Calculated properties

| formula | case | method | remark | result |
|---|---|---|---|---|
| tetragonal (P42/nmc) HfO2 with Ce on 12.5% of the cation sites | clamped to the polar phase's (001) plane at +2% biaxial strain, in its own lowest orientation, one quasi-random Hf28Ce4O64 cell | DFT (PBEsol) | not checked against measurements; the tetragonal cell is distorted, and is tetragonal only on average | mean optical permittivity 5.22 |
| the reaction CH* + O* → OH* + C* on Mo(110) | - | rev-vdW-DF2 | not checked against measurements | reaction energy (each species adsorbed separately) 1.11 eV |